## HfRhCuZn in F$\bar{4}$3m
MACE-MPA-0 (machine-learned potential) results
lowest optical phonon at the zone centre (negative if imaginary): 114.9 cm⁻¹

## Sn$_{5}$BiSe$_{6}$ in C2/m
DFT-PBEsol results
lowest optical phonon at the zone centre (negative if imaginary): 48.60 cm⁻¹

## CuAsO$_{4}$ in I4$_{1}$md
SevenNet-l3i5+D3(BJ) (machine-learned potential) results
lowest optical phonon at the zone centre (negative if imaginary): 111.6 cm⁻¹

## Zr$_{2}$FeIn in P4/mmm
MACE-MPA-0 (machine-learned potential) results
lowest optical phonon at the zone centre (negative if imaginary): 59.58 cm⁻¹

## HfSnGe$_{2}$O$_{8}$ in Imm2
DFT-PBEsol results
lowest optical phonon at the zone centre (negative if imaginary): 52.55 cm⁻¹

## KCaAs in P4/nmm
PET-OMAD-S (machine-learned potential) results
lowest optical phonon at the zone centre (negative if imaginary): 47.24 cm⁻¹

## SrCuGaN in P4/nmm
PET-OMat-S (machine-learned potential) results
lowest optical phonon at the zone centre (negative if imaginary): 74.70 cm⁻¹

## Ag$_{2}$SiTe$_{3}$ in Cmc2$_{1}$
DFT-PBEsol results
lowest optical phonon at the zone centre (negative if imaginary): 23.36 cm⁻¹

## Zn$_{3}$S$_{2}$Te in P6$_{3}$mc
Stillinger-Weber (force field) results
lowest optical phonon at the zone centre (negative if imaginary): 35.63 cm⁻¹

## Al$_{2}$MoO$_{6}$ in P4$_{2}$/mnm
DFT-PBEsol results
lowest optical phonon at the zone centre (negative if imaginary): 95.98 cm⁻¹

## InGaTe in P3m1
DFT-PBEsol results
lowest optical phonon at the zone centre (negative if imaginary): 75.04 cm⁻¹

## Ta5Mo in P4/mmm
EAM (force field) results
lowest optical phonon at the zone centre (negative if imaginary): 70.40 cm⁻¹

## PbZnTe2 in P3m1
PET-OMAD-S+D3(BJ) (machine-learned potential) results
lowest optical phonon at the zone centre (negative if imaginary): 17.05 cm⁻¹

## ScZrRuGa in P4mm
DFT-PBEsol results
lowest optical phonon at the zone centre (negative if imaginary): 137.5 cm⁻¹

## Ti$_{4}$IrCu in P4/mmm
SevenNet-l3i5 (machine-learned potential) results
lowest optical phonon at the zone centre (negative if imaginary): 72.08 cm⁻¹

## ordered AlP$_{0.4}$As$_{0.6}$ in C2
DFT-PBEsol results
lowest optical phonon at the zone centre (negative if imaginary): 116.2 cm⁻¹

## SrAg2GaSn in Imm2
PET-OMAD-S (machine-learned potential) results
lowest optical phonon at the zone centre (negative if imaginary): 61.50 cm⁻¹

## Cs$_{2}$TlCl$_{5}$ in I4mm
PET-OMAD-S+D3(BJ) (machine-learned potential) results
lowest optical phonon at the zone centre (negative if imaginary): 27.53 cm⁻¹

## SrRuIrGa$_{2}$ in I$\bar{4}$m2
PET-OMat-S (machine-learned potential) results
lowest optical phonon at the zone centre (negative if imaginary): 39.74 cm⁻¹

## CrMnIrSi in F$\bar{4}$3m
DFT-PBEsol results
remark: doubtful
lowest optical phonon at the zone centre (negative if imaginary): 232.2 cm⁻¹

## InSnCrF6 in P3
r2SCAN+rVV10 results
remark: doubtful
lowest optical phonon at the zone centre (negative if imaginary): 33.09 cm⁻¹

## NbSiC$_{2}$ in Pmn2$_{1}$
PET-OMat-S (machine-learned potential) results
lowest optical phonon at the zone centre (negative if imaginary): 123.1 cm⁻¹

## HfPd$_{4}$Al$_{3}$ in R$\bar{3}$m
DFT-PBEsol results
lowest optical phonon at the zone centre (negative if imaginary): 66.62 cm⁻¹

## YTi$_{2}$S$_{4}$I in P4/mmm
PET-OMAD-S (machine-learned potential) results
lowest optical phonon at the zone centre (negative if imaginary): 38.32 cm⁻¹

## Ta$_{3}$WRu$_{2}$ in P4/mmm
DFT-PBEsol results
lowest optical phonon at the zone centre (negative if imaginary): 81.44 cm⁻¹

## CaTlSCl in R3m
r2SCAN+rVV10 results
lowest optical phonon at the zone centre (negative if imaginary): 62.05 cm⁻¹

## SrPdAgSi$_{2}$ in I$\bar{4}$m2
DFT-PBEsol results
lowest optical phonon at the zone centre (negative if imaginary): 89.53 cm⁻¹

## VTeSe4 in C2/m
rVV10 results
lowest optical phonon at the zone centre (negative if imaginary): 67.80 cm⁻¹

## CoSb$_{2}$O$_{6}$ in P$\bar{3}$1m
MACE-MPA-0 (machine-learned potential) results
remark: not the ground state
lowest optical phonon at the zone centre (negative if imaginary): 107.1 cm⁻¹

## Sc6Si2C in Fm-3m
DFT-PBEsol results
lowest optical phonon at the zone centre (negative if imaginary): 95.07 cm⁻¹

## Sr$_{2}$Ni$_{3}$ in Immm
PET-OMat-S (machine-learned potential) results
lowest optical phonon at the zone centre (negative if imaginary): 90.97 cm⁻¹

## Ag7Cu3 in P4mm
DFT-PBEsol results
lowest optical phonon at the zone centre (negative if imaginary): 41.34 cm⁻¹